crystal & theory & remark & Ir–C distance in the transition state, breaking bond [angstrom] & transition-state C–O distance for the bond being formed [angstrom] & ν‡ (magnitude of the imaginary frequency, fixed slab) [cm⁻¹] & total net Bader charge of the adsorbed species in the TS geometry [e] & ΔZPE‡ (forward) [eV] \\
\hline
surface reaction Ir(CH2CHCH2)* + O* = Ir* + CH2CH(CH2)O* on the (211) facet of Ir & rev-vdW-DF2 & the saddle is only one stage's, and another may be higher; DFT didn't follow the whole path & 2.10 & 2.04 & 403 & -0.63 & -0.04 \\